Computed values

According to harmonic transition-state theory on optB88-vdW//rev-vdW-DF2, the reaction Ru(dmbd)(CO)3* → Ru(dmbd)(CO)2* + CO* on Ru(0001) precovered with 1.3 dmbd per nm² (1.59 nm² cell, dmbd: 2,3-dimethylbutadiene) (remark: the same calculation in rev-vdW-DF2 missed its lab check on clean surfaces' barriers; may be too fast, as any rise to the separated fragments isn't counted) has a log10 of the reactive sticking probability at 300 °C, assuming no blocking by the layer of 0.0.

At the harmonic transition-state theory on r²SCAN+rVV10//rev-vdW-DF2 level, the surface reaction N2H4(ads) → 2 NH2(ads) on Mo(110) with 2.3 preadsorbed Cp ligands per nm² (slab cell with a surface area of 1.75 nm²) (remark: the same calculation in rev-vdW-DF2 missed its lab check on clean surfaces' barriers; any barrier to entering the layer is left out) shows a log10 of the reactive sticking probability at 300 °C, assuming no blocking by the layer of 0.0.

At the harmonic transition-state theory on optB88-vdW//rev-vdW-DF2 level, the reaction Rh(C2H4)2(Cp)* → Rh(C2H4)(Cp)* + C2H4* on Rh(111) precovered with 10.2 O per nm² (slab cell with a surface area of 1.57 nm²) (remark: the same calculation in rev-vdW-DF2 missed its lab check on clean surfaces' barriers; any barrier to entering the layer is left out; may be too fast, as any rise to the separated fragments isn't counted) shows a log10 of the reactive sticking probability at 300 °C, assuming no blocking by the layer of 0.0.